First-principles data

crystal, system, method, remark, "base-10 logarithm of the per-site net rate in s⁻¹ at 150 °C, assuming no competing reactions", "base-10 logarithm of the per-site net rate in s⁻¹ at 250 °C, assuming no competing reactions", "base-10 logarithm of the per-site net rate in s⁻¹ at 350 °C, assuming no competing reactions"
amorphous SiO2 with 4.1 OH per nm², "reaction Mo(CO)6 → Mo(CO)5* + CO at a full inhibitor layer of 1,3-dimethylimidazol-2-ylidene (bound by IMe + H* → C5H9N2*; 0.7 per nm²), 1.45 nm² cell, gas at 10 Pa", transition-state theory on ωB97M-V//r2SCAN+rVV10, not checked against measurements; an unconfirmed saddle; one patch of a glass that a learned potential made; the slab has a lower form; with estimated vibrations, -7.2, -5.9, -4.9